Calculated properties

CCHCHCCHC adsorbed on Ru(10-11) by optB88-vdW//rev-vdW-DF2 (remark: the same calculation in rev-vdW-DF2 missed its lab check) → ΔEf [CH4(g)/H2(g) reference] 4.63 eV
fluorine substituting for oxygen in amorphous InGaZnO4, original site bonds O–Ga 1.81 Å, O–Zn 2.00 Å, O–In 2.10 Å, EF = E_CBM, chemical potentials from ½F2 and ½O2 by hybrid DFT (HSE06) (remark: a learned potential made the glass; not checked against measurements; one site in one model) → defect formation energy, q = +1 -0.84 eV